Al3As6BGa2 in Cm by PBEsol -> formation energy from the elements -0.22 eV/atom
Hf3ZrIn4N8 in I4mm by r2SCAN+SOC (remark: doubtful: it includes the strain energy of another functional's geometry) -> formation energy from the elements -0.83 eV/atom
ZrTaN3 (zirconium tantalum nitride) in Pnma by r2SCAN -> formation energy from the elements -1.47 eV/atom
HNSr2 in Fd-3m by HSE06 -> formation energy from the elements -0.63 eV/atom
SrHOI in Pnma by PBEsol+D3(BJ) (remark: doubtful: it includes the strain energy of another functional's geometry) -> formation energy from the elements -2.21 eV/atom
PtSSi in Pca21 by r2SCAN -> formation energy from the elements -0.83 eV/atom
Pd5SnTe2 (palladium tin telluride) in I4/mmm, nanosheet, number of layers: 1 by r2SCAN+D3(BJ)-ATM+SOC -> formation energy from the elements -0.39 eV/atom
W4MoS6Te4 in Cm, sheet, 1 layer by r2SCAN+D3(BJ) -> formation energy from the elements -0.55 eV/atom
intermetallic Ti6Rh7Al16 in Fm-3m by r2SCAN-L -> formation energy from the elements -0.74 eV/atom
CsKLiAlH6 in F-43m by SevenNet-0+D3(BJ) (machine-learned potential) -> formation energy from the elements -0.34 eV/atom
intermetallic ZrNb3Ta2Au4 in Amm2 by r2SCAN+SOC (remark: doubtful: it includes the strain energy of another functional's geometry) -> formation energy from the elements -0.25 eV/atom
intermetallic Cu5Co3Ni6 in Cm by r2SCAN -> formation energy from the elements 0.08 eV/atom
intermetallic Nb2Au in P4/nmm by HSE06 (remark: doubtful: it includes the strain energy of another functional's geometry) -> formation energy from the elements -0.13 eV/atom
intermetallic Y3PtIn5 in P-62m by HSE06 (remark: doubtful: it includes the strain energy of another functional's geometry) -> formation energy from the elements -0.81 eV/atom
Zr2Ir6B (zirconium iridium boride) in Fm-3m by LDA (remark: doubtful: it includes the strain energy of another functional's geometry) -> formation energy from the elements -0.86 eV/atom
intermetallic Ba4Ca8Al3Pb in Cm by HSE06 (remark: doubtful: it includes the strain energy of another functional's geometry) -> formation energy from the elements -0.20 eV/atom
intermetallic Ta5Mo4Pt in P4/mmm by PET-MAD-S 1.6 (machine-learned potential) -> formation energy from the elements -0.32 eV/atom
GeOZr3 in Cmcm by HSE06 (remark: doubtful: it includes the strain energy of another functional's geometry) -> formation energy from the elements -1.58 eV/atom
12H-CdI2 in P-3m1, nanosheet, number of layers: 1 by rev-vdW-DF2 -> formation energy from the elements -0.80 eV/atom
AgCuHPS4 in P1 by optB88-vdW (remark: doubtful: it includes the strain energy of another functional's geometry) -> formation energy from the elements -0.29 eV/atom
V3Cr in P4/mmm by HSE06 (remark: doubtful: it includes the strain energy of another functional's geometry) -> formation energy from the elements 0.21 eV/atom
intermetallic HfTiAu10Zn8 in I4/mmm by PBEsol -> formation energy from the elements -0.29 eV/atom
intermetallic SrCa2Zn2 in Cmmm by PBEsol+D3(BJ) (remark: doubtful: it includes the strain energy of another functional's geometry) -> formation energy from the elements -0.13 eV/atom
HfFeRhAl in F-43m by PBEsol -> formation energy from the elements -0.73 eV/atom
intermetallic Sc2MnCo2Al in C2/m by r2SCAN (remark: doubtful: it includes the strain energy of another functional's geometry) -> formation energy from the elements -0.35 eV/atom
intermetallic W3Au in Pm-3n by OFR2 (remark: doubtful: it includes the strain energy of another functional's geometry) -> formation energy from the elements 0.34 eV/atom
Mg3Ta2TiOs6 in Cmmm by vdW-DF-cx -> formation energy from the elements -0.14 eV/atom
Ca4Bi4O8IBr3 in Cm by MACE-MPA-0+D3(BJ) (machine-learned potential) -> formation energy from the elements -2.19 eV/atom
S5Se3Ta4 in Cm by SevenNet-0 (machine-learned potential) (remark: doubtful: it includes the strain energy of another functional's geometry) -> formation energy from the elements -0.94 eV/atom
Y2Ir6B (yttrium iridium boride) in Fm-3m by optB88-vdW (remark: doubtful: it includes the strain energy of another functional's geometry) -> formation energy from the elements -0.68 eV/atom
CdHg2SeTe2 in Cmc21 by PET-OMAD-S+D3(BJ) (machine-learned potential) -> formation energy from the elements -0.16 eV/atom
YPt2GaGe (yttrium platinum gallium germanide) in P4/nmm by PBEsol -> formation energy from the elements -0.96 eV/atom